DFT results

Bi4FeS7 (C2/m), (001) surface, ending in S over Bi, from the bulk band edges | DFT (r2SCAN) | VBM depth below vacuum 4.77 eV
Ba3P4 (Fdd2), (110) surface, ending in P over Ba, from the bulk band edges | r²SCAN+rVV10 | VBM depth below vacuum 3.19 eV
SrW2O6(021) slab (C2/m), O-terminated, with O and W beneath, from the bulk band edges | r²SCAN+U | VBM depth below vacuum 5.07 eV
BaZnMo2O8(10-12) slab (P-3m1), terminated by half a plane of O, with half a plane of O and MoO2 beneath, from the bulk band edges | DFT (r2SCAN) | VBM depth below vacuum 7.72 eV
Na2CuP2O7 (C2/c), (100) surface, ending in Na over O, from the bulk band edges | hybrid DFT (HSE06) | VBM depth below vacuum 6.68 eV
Ca2GeB2O7(100) slab (P-421m), O-terminated, with Ca beneath, from the bulk band edges | hybrid DFT (HSE06) | VBM depth below vacuum 7.32 eV
BaCaVO(PO4)2(10-2) slab (P21/c), Ba-terminated, with O beneath, from the bulk band edges | hybrid DFT (HSE06) | VBM depth below vacuum 5.60 eV
orthorhombic magnesium germanium nitride(110) slab (Pna21), MgN-terminated, with Mg beneath, from the bulk band edges | hybrid DFT (HSE06) | VBM depth below vacuum 5.90 eV
ZnSnAsP(011) slab (I212121), terminated by half a plane of As, with Zn beneath, from the bulk band edges | hybrid DFT (HSE06) | VBM depth below vacuum 4.83 eV
Ga4NbO8(10-1) slab (C2/m), O-terminated, with Ga, O and Ga beneath, from the bulk band edges | hybrid DFT (HSE06) | VBM depth below vacuum 4.83 eV
Sr2MnSb2 (Pnma), (100) surface, ending in half a plane of Sb over 2 Sb and Mn, from the bulk band edges | hybrid DFT (HSE06) | VBM depth below vacuum 5.04 eV
GeSbTe3(10-14) slab (R-3), Te-terminated, with Ge beneath, from the bulk band edges | hybrid DFT (HSE06) | VBM depth below vacuum 5.11 eV